formula; case; theory; remark; log10 of the reaction rate per free site in s⁻¹ from the gas at 1 Torr and 400 °C; log10 of the reaction rate per free site in s⁻¹ from the gas at 1 Torr and 600 °C; log10 of the reaction rate per free site in s⁻¹ from the gas at 1 Torr and 800 °C; log10 of the reaction rate per free site in s⁻¹ from the gas at 1 Torr and 1000 °C; lg(k/s⁻¹), adsorbed state → TS, at 400 °C; lg(k/s⁻¹), adsorbed state → TS, at 600 °C
H-covered Si(001)-(2×1) with rebonded SB step edges, apart from the reacting sites; reaction SiH3CH3(g) → SiH3* + CH3* (dissociative adsorption) at two neighbouring rebonded atoms at a step's foot (bare Si and bare Si), 4.73 nm² slab cell; transition-state theory on r2SCAN+rVV10; this method missed its lab check on barriers; -4.0; -2.7; -1.8; -1.2; 3.6; 5.2